cubic Laves phase SrPd2 (Fd-3m) by r2SCAN+rVV10 => density of states within about 0.2 eV of the Fermi energy 0.380 states/eV per atom
Sn$_{5}$Ge$_{4}$Si (Cm, no. 8) by r2SCAN meta-GGA => density of states within about 0.2 eV of the Fermi energy 0.033 states/eV per atom
Fe$_{3}$TiO$_{6}$ (R3, no. 146) by vdW-DF-cx => density of states within about 0.2 eV of the Fermi energy 0.614 states/eV per atom, DOS spin polarization near E$_{F}$ -61.44 %, largest atomic spin magnetic moment 3.553 μB
CuPt-ordered Ga$_{2}$AsSb (R3m, no. 160), -3% strain along the [1-100] axis, no transverse cell relaxation by GGA-PBE => density of states within about 0.2 eV of the Fermi energy 0.029 states/eV per atom, E$_{strained}$ − E$_{unstrained}$ 8.044 meV atom⁻¹, uniaxial stress (tension positive) -3.131 GPa